{"formula": "Bi2Ge3O9", "sg": "P63/m", "case": "titanium incorporated on the germanium sublattice, 1 of 6 replaced", "xc": "r2SCAN", "remark": "doubtful: it includes the strain energy of another functional's geometry", "substitution energy [eV]": -4.17}
{"formula": "TaMo6", "sg": "R-3", "case": "Zr substituting for Ta, 1 in 5", "xc": "r2SCAN", "substitution energy [eV]": 0.57}
{"formula": "Cu2CdSnS2Se2", "sg": "Fmm2", "case": "bismuth incorporated on the tin sublattice, 1 of 4 replaced", "xc": "rMS-RPBEl", "remark": "doubtful: it includes the strain energy of another functional's geometry", "substitution energy [eV]": 1.05}
{"formula": "BaSrAgSb", "sg": "F-43m", "case": "germanium incorporated on the antimony sublattice, 1 of 8 replaced", "xc": "LDA", "remark": "doubtful: it includes the strain energy of another functional's geometry", "substitution energy [eV]": 1.03}
{"formula": "ScCo2ZnGe2", "sg": "P-3m1", "case": "nickel incorporated on the cobalt sublattice, 1 of 12 replaced", "xc": "r2SCAN", "substitution energy [eV]": -0.40}
{"formula": "Zn3Ga2Ge3N8", "sg": "P-4", "case": "carbon incorporated on the nitrogen sublattice (next to 1 Ga, 2 Ge and 1 Zn), 1 of 16 replaced", "xc": "r2SCAN+rVV10", "remark": "doubtful: it includes the strain energy of another functional's geometry", "substitution energy [eV]": 2.95}
{"formula": "Cd2P3I", "sg": "C2/c", "case": "bromine incorporated on the iodine sublattice, 1 of 6 replaced", "xc": "r2SCAN+D4", "substitution energy [eV]": -0.44}
{"formula": "zircon (ZrSiO4)", "case": "hydrogen incorporated on the oxygen sublattice, 1 of 24 replaced", "xc": "r2SCAN", "substitution energy [eV]": 6.75}